DFT results

We ran PET-OMAD-S (machine-learned potential) on the point defect As_{Te} (site 2 of 3) in In₄HgTe₃ (space group P2/c) (1 out of 12) and found that its substitution energy is 0.54 eV.
We ran PBEsol on SrN (space group C2/m) and found that its density of states within about 0.4 eV of the Fermi energy is 0.477 states/eV per atom.
We ran LDA on NaAgGa2Te4 (space group I-42m) and found that its volume per atom is 31.0 Å³ per atom.
When In substituting for Zn in Cu2ZnGaTe4 (space group I-42m) (1 in 4) is calculated with SevenNet-0 (machine-learned potential), the substitution energy is -0.04 eV.
When the point defect V_{Fe} (q = 0) in Sc₂Fe₃Ir (space group R-3m) (supercell size: 24 atoms, reference: pure elements) is calculated with PET-OMat-S (machine-learned potential), the energy of formation is 2.20 eV.
When the point defect V_{Ge} (q = 0) (next to 5 Ge and 5 Mo) in Mo₂SiGe₃ (space group Cm) (supercell size: 36 atoms, reference: pure elements) is calculated with r2SCAN+SOC (remark: doubtful: it includes the strain energy of another functional's geometry), the energy of formation is 1.80 eV.
We ran r2SCAN+SOC on the point defect Cd_{In} (8-fold site) in La₃Zn₈In₃ (space group C2/m) (1 out of 6) (remark: doubtful: it includes the strain energy of another functional's geometry) and found that its substitution energy is 0.24 eV.
We ran r2SCAN on the point defect Si_{C} in vanadium aluminum carbide MAX phase (1 out of 8) and found that its density of states within about 0.4 eV of the Fermi energy is 0.587 states/eV per atom.